Calculated properties

When the [CoCl<sub>4</sub>(OH)]²⁻ dianion in the aqueous phase (trigonal bipyramidal, quintet) is calculated with ωB97M-V/SMD//B3LYP-D4 with no outer waters, the E(HOMO) is -9.139 eV, the ε<sub>LUMO</sub> (orbital may be diffuse) is -1.361 eV, the implicit-solvent free energy of solvation is -714.5 kJ mol⁻¹ and the magnitude of the dipole moment with the center of mass as origin is 1.24 D.
When an O atom (neighbours Zn at 1.95 Å (which has 3 O), Zn at 1.97 Å (4 O), Zn at 2.07 Å (4 O), Zn at 2.09 Å (4 O); 2.71 Å from the defect) at interstitial H (charge 0; as H on metal; nearest metals Zn at 1.7 Å, Zn at 1.9 Å, Ga at 2.9 Å, Zn at 3.6 Å and Ga at 3.7 Å) in amorphous Ga-Zn oxide (Ga:Zn = 1:2) is calculated with r²SCAN (remark: a learned potential made the glass; the structure isn't a minimum in HSE06; this form is never the stable one in HSE06), the s contribution to the local spin moment in the PAW sphere is 0.004 electrons and the p-projected spin density integrated over the atomic PAW sphere is 0.107 electrons.